| Formula | Symmetry | System | Theory | Result |
|---|---|---|---|---|
| CuAlI4 | C2/m | atomically thin sheet, layer number N = 1 | PBE+D3(BJ) | average nearest-neighbour interatomic distance 2.762 Å; thickness t measured between outermost atomic centres 3.313 Å; a-axis lattice constant 3.995 Å; b lattice parameter 6.938 Å |
| In2ScAlN4 | Cm | (010) surface, 6.9 Å film | DFT-PBE | average nearest-neighbour interatomic distance 1.967 Å; vertical distance between the film's topmost and bottommost nuclei 5.508 Å; min. internuclear distance 1.819 Å |
| 3R-MoSSe | - | atomically thin sheet, 4L | r²SCAN+D3(BJ) | average nearest-neighbour interatomic distance 2.445 Å; thickness t measured between outermost atomic centres 22.27 Å; average layer spacing d_avg 6.354 Å |
| SnSTe (001) | F-43m | film 11.3 angstroms in thickness | DFT-PBE | average nearest-neighbour interatomic distance 2.695 Å; vertical distance between the film's topmost and bottommost nuclei 8.777 Å; min. internuclear distance 2.502 Å |
| ordered Cd0.5Zn0.5Br2 | C2/m | atomically thin sheet, layer number N = 1 | PBE+D3(BJ) | average nearest-neighbour interatomic distance 2.672 Å; thickness t measured between outermost atomic centres 3.136 Å; a-axis lattice constant 3.859 Å; b lattice parameter 6.744 Å |
| IrCo2 (001) | C2/c | film 4.2 angstroms in thickness | DFT-PBE | average nearest-neighbour interatomic distance 2.490 Å; vertical distance between the film's topmost and bottommost nuclei 2.033 Å; min. internuclear distance 2.474 Å |
| Au2PbP2 (110) | Cmcm | film 6.4 angstroms in thickness | DFT-PBE | average nearest-neighbour interatomic distance 2.435 Å; vertical distance between the film's topmost and bottommost nuclei 5.579 Å; min. internuclear distance 2.215 Å |
| VO2(R) | - | (001) slab, film 5.7 angstroms in thickness | DFT-PBE | average nearest-neighbour interatomic distance 1.783 Å; vertical distance between the film's topmost and bottommost nuclei 4.491 Å; min. internuclear distance 1.749 Å |
| CrSb2 | Pnnm | (010) surface, 16.9 Å film | DFT-PBEsol | average nearest-neighbour interatomic distance 2.672 Å; vertical distance between the film's topmost and bottommost nuclei 15.96 Å; min. internuclear distance 2.644 Å |
| ScNbSi2 | Pmc21 | (010) surface, 10.4 Å film | DFT-PBE | average nearest-neighbour interatomic distance 2.532 Å; vertical distance between the film's topmost and bottommost nuclei 9.410 Å; min. internuclear distance 2.389 Å |
| In2Ga3PAs4 (11-20) | R3m | film 8.2 angstroms in thickness | DFT (r2SCAN) | average nearest-neighbour interatomic distance 2.446 Å; vertical distance between the film's topmost and bottommost nuclei 7.108 Å; min. internuclear distance 2.319 Å |
| Zr4CoAu (100) | I422 | film 6.7 angstroms in thickness | DFT-PBE | average nearest-neighbour interatomic distance 2.605 Å; vertical distance between the film's topmost and bottommost nuclei 4.910 Å; min. internuclear distance 2.501 Å |
| Ta3Cl8 | - | atomically thin sheet | DFT-PBEsol | average nearest-neighbour interatomic distance 2.456 Å; thickness t measured between outermost atomic centres 3.475 Å; a-axis lattice constant 6.661 Å; average distance d_avg from Cl to the 2 nearest atoms 2.471 Å |
| LaYGeI2 | R3m | atomically thin sheet, 2L | PBE+D3(BJ) | average nearest-neighbour interatomic distance 3.058 Å; thickness t measured between outermost atomic centres 17.91 Å; average layer spacing d_avg 10.60 Å |
| WMo | - | (010) film, about 9 Å thick ({110} on the underlying cubic axes), with Ru for the outermost Mo | DFT-PBEsol | average nearest-neighbour interatomic distance 2.618 Å; thickness t measured between outermost atomic centres 6.555 Å; dNN between a substituted site and the rest of the film 2.588 Å |
| ZrPtGe (110) | F-43m | film 10.8 angstroms in thickness | DFT-PBEsol | average nearest-neighbour interatomic distance 2.589 Å; vertical distance between the film's topmost and bottommost nuclei 8.712 Å; min. internuclear distance 2.516 Å |